DFT results

formula & symmetry & system & functional & remark & result \\
\hline
corundum (aluminium oxide) & - & C-on-Al substitution complexed with a La-on-Al substitution, charge +1, C1 symmetry, local vibrational mode: the 2nd highest of 3 & RPBE at r2SCAN's lattice & its lab check passed, but had no case like this & mode frequency (harmonic) 1375 cm⁻¹ \\
β-Si3N4 & P63/m & Ti on Si's site next to a vacancy of N, in its lowest form at each charge & DD-r2SCAN & not checked against measurements & V$_{rel}$ (q = 0) 1.4 Å3 \\
Mo & Im-3m & free-standing 4.91 nm thick (110) film, 22 atomic layers & RPBE on rescaled r2SCAN geometries & - & DOS at E$_F$ 0.660 states/(eV atom) \\
c-boron nitride & - & C-on-B substitution complexed with a C-on-B substitution, charge -1, spin 1/2, about C1 symmetry, nucleus: B with 4 N at 1.55 to 1.59 Å, 2.61 Å from the atom with the most spin & PBEsol on HSE06 geometries & this charge is never the stable one & isotropic ¹¹B hyperfine coupling constant 29.0 MHz; ¹¹B anisotropic hyperfine constant b (A∥ = a + 2b) 2.94 MHz; ¹¹B quadrupolar coupling constant C$_Q$ 0.53 MHz; spin-up minus spin-down electron count in the atom's Voronoi cell 0.026 electrons \\
diamond-cubic germanium & Fd$\bar{3}$m, cubic & substitutional Ni impurity, neutral, defect concentration 1 × 10²⁰ cm⁻³ & r2SCAN + T-matrix and Boltzmann transport & this method missed its lab check; rough, as its electronic state depends on the k-points & average inverse phonon lifetime due to defects at 0.5 THz 3.6 ns⁻¹; average inverse phonon lifetime due to defects at 1 THz 550 ns⁻¹; average inverse phonon lifetime due to defects at 1.5 THz 46 ns⁻¹; average inverse phonon lifetime due to defects at 2 THz 50 ns⁻¹; average inverse phonon lifetime due to defects at 3 THz 86 ns⁻¹; average inverse phonon lifetime due to defects at 4 THz 16 ns⁻¹ \\
layered hexagonal AlN co-doped with 16.7 cat% Mg and 16.7 cat% Hf, held flat & - & epitaxial constraint: wurtzite-phase (0001), biaxial strain -3%, single quasirandom configuration, Al$_{32}$Mg$_8$Hf$_8$N$_{48}$ & LDA & not checked against measurements & lattice parameter a 3.122 Å; c 4.604 Å \\
tetragonal-phase ZrO$_2$ (P42/nmc) with substitutional carbon on 1.56% of the anion sublattice and 1.56% of oxygen sites left empty as compensating vacancies & - & Zr$_{32}$CO$_{62}$ periodic cell, no epitaxial constraint, relaxed lattice & PBEsol & not checked against measurements & pseudocubic short-axis length 5.079 Å; intermediate axis length of the pseudocubic unit cell 5.079 Å; longest pseudocubic lattice parameter 5.157 Å \\
AlN (aluminium nitride) & P6$_3$mc, hexagonal & interstitial N atom at an edge-type threading dislocation (a-type), Burgers vector 1/3⟨11-20⟩, line along [0001], glide plane (1-100), core structure: 4 ring, one defect per 10.0 Å of line & r²SCAN & this method missed its lab check in Si; may include the metastable core's own relaxation & segregation energy to the dislocation with E$_F$ at VBM + 0.56 eV, sign chosen so that positive means attraction 4.10 eV; segregation energy to the dislocation with E$_F$ at VBM + 3.09 eV, sign chosen so that positive means attraction 5.35 eV \\
ZrSiO$_4$ (zirconium orthosilicate) & I4$_1$/amd, tetragonal & Zr vacancy, overall spin moment 1 μB when the defect charge is -1, 0 μB when it is -2 & HISS & one charge is never the lowest (negative U); such values missed their lab check & free-to-bound emission linewidth at 0 K (electron capture in charge state -1) 0.70 eV \\
CCHCHCC adsorbed on Al-terminated D023-ZrAl3(110) & - & - & rev-vdW-DF2 & this method missed its lab check & formation energy ΔE$_f$ with respect to gaseous CH$_4$ and H$_2$ 6.82 eV \\
α-cristobalite SiO2(101) with 4.9 single silanols per nm², then modified (added HF: 0.6 per nm²) & - & recoil ejection of SiF from the surface, kick along the outward normal to the group SiF as a whole, which has 3 Si-O bonds to the surface and whose Si lies 3.13 Å below the highest atom, 1.63 nm² cell at 0 K & r²SCAN & not checked against measurements & energy to remove a neutral SiF fragment to infinity without any relaxation 16.27 eV \\
zircon-type hafnium orthosilicate & - & Sb-on-Hf substitution, charge 0, spin 1/2, about D2d symmetry, nucleus: Sb with 8 O at 2.15 to 2.32 Å, part of the defect and with the most spin & DD-PBE0 on HSE06 geometries & this charge is never the stable one; the isotropic part lacks core polarization & isotropic HFCC a$_{iso}$ of antimony-121 21534 MHz; b(¹²¹Sb) (hyperfine convention A∥ = a + 2b) 6.36 MHz \\
ligand redistribution MoH(O)$_2$Br(g) + AlH$_3$(g) → MoH$_2$(O)$_2$(g) + AlH$_2$Br(g) & - & - & ωB97M-V//ωB97X-D3(BJ) & not checked against measurements & H(products) − H(reactants) at 298 K -12.7 kJ mol⁻¹; molar Gibbs energy change on reaction at 100 °C and a pressure of 1 bar -15.0 kJ mol⁻¹; molar Gibbs energy change on reaction at 200 °C and a pressure of 1 bar -15.5 kJ mol⁻¹; molar Gibbs energy change on reaction at 300 °C and a pressure of 1 bar -16.1 kJ mol⁻¹; molar Gibbs energy change on reaction at 400 °C and a pressure of 1 bar -16.6 kJ mol⁻¹ \\
bare beta-Ga$_2$O$_3$(010) & - & reaction GaCl3(N2H4)2* + 3 H* (on O) → Ga vacancy holding 3 H + GaCl3(N2H4)2(g) at a top Ga atom (originally bonded to 3 O), surface area of 1.37 nm² per cell & RPBE//r2SCAN+rVV10 & not checked against measurements; a state may be metastable; the surface is metastable, as it has a lower form & E$_{des}$(etch product) 0.87 eV \\
La$_2$O$_3$ glass & - & reaction La-O + NH3 → La-NH2 + H-O of one molecule with one La-O bond, reaction at one typical 2.46 Å bond, where the attacked La has 7 O ligands and the departing O binds 4 La at 104°, 106° and 135° to that bond & transition-state theory on r2SCAN+rVV10 & not checked against measurements; a learned potential made the glass; other bonds change too; the search is unsure in glasses with a metal; the attacked bond doesn't fully break; includes a lasting rearrangement of the glass; no tunnelling or back reaction & log₁₀ k$_{eff}$ (effective rate per bond in s⁻¹, equilibrium with 1 bar gas, 400 °C) 0.0; log₁₀ k$_{eff}$ (effective rate per bond in s⁻¹, equilibrium with 1 bar gas, 900 °C) 2.3 \\
NbSi$_2$ (niobium disilicide) & P6$_2$22, hexagonal & free-standing (0001) slab, 1.32 nm thick,, conduction along [10$\bar{1}$0] at 300 K, 6 atomic planes thick & RPBE on rescaled r2SCAN geometries & not checked against measurements & ballistic electrical conductance per unit width with a rigid -0.2 eV shift of the Fermi level 7.85 G₀/nm; ballistic electrical conductance per unit width with a rigid -0.1 eV shift of the Fermi level 8.53 G₀/nm; ballistic electrical conductance per unit width with a rigid +0.1 eV shift of the Fermi level 7.37 G₀/nm; ballistic electrical conductance per unit width with a rigid +0.2 eV shift of the Fermi level 7.71 G₀/nm \\